Calculated properties

Formula & Symmetry & Method & Result \\
\hline
SrCoZr$_2$N$_4$ & Cmcm & r2SCAN meta-GGA & C$_{44}$ 85.9 GPa; C$_{55}$ 103 GPa; C$_{66}$ 84.8 GPa \\
Pd$_6$Ge$_2$P & P-62m & r2SCAN meta-GGA & C$_{11}$ 237 GPa; C$_{12}$ 153 GPa; C$_{13}$ 157 GPa; C$_{33}$ 183 GPa; C$_{44}$ 79.6 GPa \\